First-principles data

* zinc blende GaAs [F-43m], Si_Ga–Sn_Ga complex: HSE E_bind (Fermi energy at the valence band edge, isolated defects minus complex) -0.27 eV, E_bind (Fermi energy at mid-gap, isolated defects minus complex) -0.27 eV, E_bind (Fermi energy at the conduction band edge, isolated defects minus complex) -0.27 eV, E_bind (neutral defects, isolated defects minus complex) -0.27 eV
* monoclinic ZrO2, Ca_Zr–Mg_Zr complex: HSE (remark: the host may rearrange around Ca_Zr–Mg_Zr(0); the host may rearrange around Ca_Zr(0)) E_bind (neutral defects, isolated defects minus complex) 0.85 eV
* alpha-GaN, C_Ga–C_N complex: HSE E_bind (Fermi energy at mid-gap, isolated defects minus complex) 1.44 eV, E_bind (Fermi energy at the conduction band edge, isolated defects minus complex) 1.44 eV, E_bind (neutral defects, isolated defects minus complex) 3.85 eV
* CuAu-I ordered In0.5Ga0.5As [P-4m2], Si_In–V_Ga complex, modeled as an ordered alloy: HSE (remark: Si_In–v_Ga can rearrange into a lower defect; v_Ga can rearrange into a lower defect) E_bind (Fermi energy at mid-gap, isolated defects minus complex) 0.64 eV, E_bind (Fermi energy at the conduction band edge, isolated defects minus complex) 0.84 eV